Simulation summary

We ran r2SCAN shifted to the HSE06 gap on CsKB8O12F2 in P321 and found that its ordinary refractive index at 589 nm is 1.57 and its refractive index n in the crystallographic c direction at λ = 589 nm is 1.48.
When BaP₂TeO₈ in C2/m, #12 is calculated with r2SCAN shifted to the HSE06 gap, the refractive index at 589 nm nearly parallel to a* is 1.84, the refractive index for 589 nm light polarised parallel to the b-axis is 1.90 and the 589 nm refractive index for polarization 10° off the c-axis is 1.94.
We ran r2SCAN shifted to the HSE06 gap on ilmenite-type LiAsO₃ and found that its ordinary refractive index at 589 nm is 1.86 and its refractive index n in the crystallographic c direction at λ = 589 nm is 1.78.
When FrRb2Ag3P2 in R-3m is calculated with r2SCAN+rVV10 shifted to the HSE06 gap, the ordinary refractive index at 589 nm is 3.36 and the refractive index n in the crystallographic c direction at λ = 589 nm is 2.99.
When MnBaSe₂ in P2₁/c, #14 is calculated with r2SCAN+rVV10 shifted to the HSE06 gap, the principal refractive index at 589 nm (27° from a) is 2.33, the refractive index for 589 nm light polarised parallel to the b-axis is 2.38 and the 589 nm refractive index for polarization 35° off the c-axis is 2.43.
We ran r2SCAN shifted to the HSE06 gap on SnIn₂S₄ in Cmcm, #63 and found that its refractive index for 589 nm light polarised parallel to the a-axis is 4.35, its refractive index for 589 nm light polarised parallel to the b-axis is 3.51 and its refractive index n in the crystallographic c direction at λ = 589 nm is 3.81.
We ran r2SCAN shifted to the HSE06 gap on CuTlIF₂ in P2₁/m, #11 and found that its refractive index (589 nm, nearly ⊥ ab plane) is 2.40, its refractive index for 589 nm light polarised parallel to the b-axis is 3.41 and its principal refractive index at 589 nm (9° from a) is 3.53.
When MoNaKBr₆ in P3̄1c, #163 is calculated with r2SCAN+U+rVV10 shifted to the HSE06 gap, the ordinary refractive index at 589 nm is 2.09 and the refractive index n in the crystallographic c direction at λ = 589 nm is 2.02.